First-principles data

According to r2SCAN+U, Mg3Ni5O8 (space group R-3m) has a first moment of the normalized magnesium partial phonon density of states of 342 cm^-1, a first moment of the normalized nickel partial phonon density of states of 230 cm^-1 and a first moment of the normalized oxygen partial phonon density of states of 432 cm^-1. According to r2SCAN+rVV10, Rb2Mn3Se4 (space group Ibam) has a first moment of the normalized rubidium partial phonon density of states of 70 cm^-1, a first moment of the normalized manganese partial phonon density of states of 171 cm^-1 and a first moment of the normalized selenium partial phonon density of states of 132 cm^-1.